Compound & Symmetry & System & Theory & Remark & Result \\
\hline
Ti6Nb4CoPd & I4/mmm & +1.5% biaxial strain in the (110) plane & HSE06 & - & mean density of states in a window of roughly ±0.4 eV centred on E$_{F}$ 0.987 states/eV per atom; direction-averaged in-plane stress σ$_{ip}$ (positive for tension) -0.233 GPa \\
TiCuAg & #194 & - & SCAN & - & mean density of states in a window of roughly ±0.4 eV centred on E$_{F}$ 0.688 states/eV per atom \\
Sr2Ru4SiGe3 & Amm2 & - & r²SCAN & - & mean density of states in a window of roughly ±0.4 eV centred on E$_{F}$ 0.424 states/eV per atom; maximum phonon frequency at Γ (simulation cell) 400.1 cm⁻¹; ΔH$_{mix}$ relative to SrRu$_{2}$Ge$_{2}$ (I4/mmm) and SrRu$_{2}$Si$_{2}$ (I4/mmm) -3.895 meV/atom \\
Ga$_{4}$Al$_{2}$BSb$_{7}$ & #160 & - & HSE06 & - & mean density of states in a window of roughly ±0.4 eV centred on E$_{F}$ 0.042 states/eV per atom \\
W$_{2}$InGaO$_{8}$ & #44 & at 1.5 gigapascals & AM05 & - & mean density of states in a window of roughly ±0.4 eV centred on E$_{F}$ 0.444 states/eV per atom \\
TlPdF$_{3}$ & #221 & - & LDA & - & mean density of states in a window of roughly ±0.4 eV centred on E$_{F}$ 0.282 states/eV per atom \\
HfTiTa8Mo2 & P-1 & - & WC & - & mean density of states in a window of roughly ±0.4 eV centred on E$_{F}$ 1.224 states/eV per atom \\
Fe$_{2}$CoNi & #22 & - & HSE06 & - & mean density of states in a window of roughly ±0.4 eV centred on E$_{F}$ 0.364 states/eV per atom; spin polarization around the Fermi energy -39.35 %; maximum spin magnetic moment on a single atom 3.262 μ_B \\
CdNSe$_{3}$ & #148 & - & r²SCAN & - & mean density of states in a window of roughly ±0.4 eV centred on E$_{F}$ 0.195 states/eV per atom \\
V$_{4}$WAl & #123 & - & r2SCAN+SOC & - & mean density of states in a window of roughly ±0.4 eV centred on E$_{F}$ 0.907 states/eV per atom \\
Nb$_{10}$SnPb & #12 & - & r2SCAN+SOC & - & mean density of states in a window of roughly ±0.4 eV centred on E$_{F}$ 0.779 states/eV per atom \\
La2W4SiGe3C2 & I4mm & - & PBEsol & - & mean density of states in a window of roughly ±0.4 eV centred on E$_{F}$ 0.456 states/eV per atom; Voigt–Reuss–Hill shear modulus 111.9 GPa; Young's modulus (Voigt–Reuss–Hill average) 278.9 GPa; maximum phonon frequency at Γ (simulation cell) 740.7 cm⁻¹; ΔH$_{mix}$ relative to LaW$_{2}$Si$_{2}$C (P4/mmm) and LaW$_{2}$Ge$_{2}$C (P4/mmm) -2.164 meV/atom; Poisson's ratio (Voigt–Reuss–Hill average) 0.246 \\
V$_{2}$Al$_{5}$Zn & #65 & - & BLYP & - & mean density of states in a window of roughly ±0.4 eV centred on E$_{F}$ 0.482 states/eV per atom \\
Pt$_{4}$Te$_{4}$SSe$_{3}$ & #8 & - & LDA & - & mean density of states in a window of roughly ±0.4 eV centred on E$_{F}$ 0.372 states/eV per atom \\
Ni$_{6}$In$_{5}$Sn & #155 & - & r2SCAN+rVV10 & - & mean density of states in a window of roughly ±0.4 eV centred on E$_{F}$ 0.498 states/eV per atom \\
LiSe$_{8}$ & #12 & - & LDA & - & mean density of states in a window of roughly ±0.4 eV centred on E$_{F}$ 0.292 states/eV per atom \\
Fe4CoSn & P4/mmm & - & PBEsol & - & mean density of states in a window of roughly ±0.4 eV centred on E$_{F}$ 0.924 states/eV per atom; spin polarization around the Fermi energy -12.93 %; maximum phonon frequency at Γ (simulation cell) 305.8 cm⁻¹; maximum spin magnetic moment on a single atom 2.637 μ_B \\
Ca$_{4}$ZnCd$_{3}$Si$_{4}$ & #44 & - & PBEsol & - & mean density of states in a window of roughly ±0.4 eV centred on E$_{F}$ 0.227 states/eV per atom; maximum phonon frequency at Γ (simulation cell) 323.1 cm⁻¹ \\
W2B & I4/mcm & - & LDA & - & mean density of states in a window of roughly ±0.4 eV centred on E$_{F}$ 0.554 states/eV per atom \\
TaNbNi & #46 & - & LDA & - & mean density of states in a window of roughly ±0.4 eV centred on E$_{F}$ 1.013 states/eV per atom \\
RuCd$_{2}$ & #140 & in the unit cell of RuSn$_{2}$ & r2SCAN+D3(BJ) & - & mean density of states in a window of roughly ±0.4 eV centred on E$_{F}$ 0.682 states/eV per atom \\
Al4PAs3 & C2/m & - & r2SCAN+SOC & - & mean density of states in a window of roughly ±0.4 eV centred on E$_{F}$ 0.302 states/eV per atom \\
LaPbO & #129 & - & rev-vdW-DF2 & doubtful & mean density of states in a window of roughly ±0.4 eV centred on E$_{F}$ 0.308 states/eV per atom \\
HfTiNbGa & #35 & - & PBEsol & - & mean density of states in a window of roughly ±0.4 eV centred on E$_{F}$ 1.020 states/eV per atom \\